Calculated properties

crystal  space group  case  method  remark  result
Zr2PbBaO6  #25  uniaxial [001] strain of -1.5%  rVV10  -  energy relative to the unstrained cell 2.249 meV/atom; uniaxial stress, positive in tension -3.110 GPa
In8AsPSb6  Imm2  -0.75% uniaxial strain along [100]  r2SCAN  -  energy relative to the unstrained cell 0.383 meV/atom; uniaxial stress, positive in tension -0.492 GPa
In6Ga2Se5S3  Pm  -1.6% biaxial strain in the (001) plane  PET-OMat-S+D3(BJ) (machine-learned potential)  -  energy relative to the unstrained cell 3.962 meV/atom; mean in-plane stress, positive in tension -1.487 GPa
Ta2BaLi2O7  #139  +1.5% [110] uniaxial strain, lateral dimensions fixed  PET-OMat-S (machine-learned potential)  -  energy relative to the unstrained cell 2.587 meV/atom; uniaxial stress, positive in tension 4.358 GPa
rutile (TiO2)  -  -3% biaxial strain parallel to (100)  rigid-ion Morse (force field)  -  energy relative to the unstrained cell 25.77 meV/atom; mean in-plane stress, positive in tension -13.55 GPa
Zn3MgS2Se2  #6  sheared by +1.2% between the [001] and [100] axes  PET-OMat-S (machine-learned potential)  -  energy relative to the unstrained cell 0.240 meV/atom; shear stress 0.275 GPa
C  -  atomically thin sheet, uniaxially strained by +3% along a shortest lattice vector, transverse dimensions unchanged  PET-MAD-S 1.6 (machine-learned potential)  -  energy relative to the unstrained cell 20.72 meV/atom; uniaxial stress, positive in tension 8.252 N/m
ZnCd2MgO4  #156  +1.2% biaxial strain parallel to (10-10)  SevenNet-l3i5 (machine-learned potential)  -  energy relative to the unstrained cell 1.900 meV/atom; mean in-plane stress, positive in tension 1.721 GPa
Co3Cu4Pt  P3m1  +2.4% biaxial strain in the (0001) plane  EAM (force field)  -  energy relative to the unstrained cell 10.89 meV/atom; mean in-plane stress, positive in tension 5.785 GPa
HfSSe  #156  -3.6% biaxial strain parallel to (0001)  rev-vdW-DF2  -  energy relative to the unstrained cell 31.93 meV/atom; mean in-plane stress, positive in tension -6.407 GPa
AlNi4Y  #187  +2% biaxial strain parallel to (10-10)  SevenNet-0 (machine-learned potential)  -  energy relative to the unstrained cell 7.602 meV/atom; mean in-plane stress, positive in tension 4.165 GPa
SnMn3C  #221  biaxially strained by +2% in the (001) plane, cell otherwise fixed  PET-OMat-S (machine-learned potential)  -  energy relative to the unstrained cell 7.245 meV/atom; mean in-plane stress, positive in tension 3.991 GPa
GeSiO4  #109  -0.5% biaxial strain parallel to (001)  CHGNet 0.3.0 (machine-learned potential)  -  energy relative to the unstrained cell 0.519 meV/atom; mean in-plane stress, positive in tension -1.986 GPa
hcp Mg  #194  +1% biaxial strain parallel to (0001)  EAM (force field)  -  energy relative to the unstrained cell 1.271 meV/atom; mean in-plane stress, positive in tension 0.889 GPa
Sn3ZrS8  #166  +1.6% [0001] uniaxial strain, lateral dimensions fixed  PET-OMat-S (machine-learned potential)  -  energy relative to the unstrained cell 1.387 meV/atom; uniaxial stress, positive in tension 1.132 GPa
GeSi13  #160  uniaxial [1-100] strain of -3%  PBE  -  energy relative to the unstrained cell 9.218 meV/atom; uniaxial stress, positive in tension -4.750 GPa
NiCo6Fe2Si3  #139  +2% [100] uniaxial strain, lateral dimensions fixed  MACE-MPA-0 (machine-learned potential)  -  energy relative to the unstrained cell 5.003 meV/atom; uniaxial stress, positive in tension 7.122 GPa
NbLi7O6  #146  +3% biaxial strain parallel to (10-10)  PET-OMAD-S (machine-learned potential)  -  energy relative to the unstrained cell 8.941 meV/atom; mean in-plane stress, positive in tension 5.022 GPa
NbTi5  #47  +1.2% biaxial strain parallel to (010)  optB88-vdW  doubtful  energy relative to the unstrained cell 1.124 meV/atom
Pb2Cs2Cl3Br3  #115  biaxially strained by +3% in the (001) plane, cell otherwise fixed  PBE  doubtful  energy relative to the unstrained cell 10.03 meV/atom
Ta2NbHf2C5  #44  sheared by +0.75% between the [100] and [001] axes  PBE  -  energy relative to the unstrained cell 0.541 meV/atom; shear stress 1.958 GPa
BiTi8O7  #65  -1.2% biaxial strain parallel to (001)  MACE-MPA-0 (machine-learned potential)  -  energy relative to the unstrained cell 2.043 meV/atom; mean in-plane stress, positive in tension -2.121 GPa
GaInSc3N5  #8  -1.2% biaxial strain parallel to (001)  PET-OMat-S (machine-learned potential)  -  energy relative to the unstrained cell 3.551 meV/atom; mean in-plane stress, positive in tension -4.137 GPa
Al3In  Pm-3m  -1.5% biaxial strain in the (111) plane  MACE-MPA-0 (machine-learned potential)  -  energy relative to the unstrained cell 1.976 meV/atom; mean in-plane stress, positive in tension -1.211 GPa
2H-WSe2  #194  uniaxial [0001] strain of -1.2%  optB88-vdW  -  energy relative to the unstrained cell 0.473 meV/atom; uniaxial stress, positive in tension -0.601 GPa
SnGeSi2O8  #47  uniaxial [010] strain of +2.4%  rigid-ion Morse (force field)  -  energy relative to the unstrained cell 7.301 meV/atom; uniaxial stress, positive in tension 9.906 GPa
CuNi2Co  #10  uniaxial [010] strain of -0.8%  EAM (force field)  -  energy relative to the unstrained cell 0.488 meV/atom; uniaxial stress, positive in tension -1.771 GPa
Pb2GeSe3  P-3m1  -0.5% biaxial strain in the (10-10) plane  PBEsol  -  energy relative to the unstrained cell 0.446 meV/atom; mean in-plane stress, positive in tension -0.497 GPa
Co3Mn  #166  -1% biaxial strain parallel to (0001)  MEAM (force field)  -  energy relative to the unstrained cell 2.818 meV/atom; mean in-plane stress, positive in tension -4.093 GPa
Sn9Si7  #35  +1.6% biaxial strain parallel to (001)  MACE-MPA-0 (machine-learned potential)  -  energy relative to the unstrained cell 2.903 meV/atom; mean in-plane stress, positive in tension 1.012 GPa
In3Au3Co2  #156  +3% [0001] uniaxial strain, lateral dimensions fixed  LDA  doubtful  energy relative to the unstrained cell 5.862 meV/atom
Co2GeSi  P21  +4.5% uniaxial strain along [100]  CHGNet 0.3.0 (machine-learned potential)  -  energy relative to the unstrained cell 3.857 meV/atom; uniaxial stress, positive in tension 2.030 GPa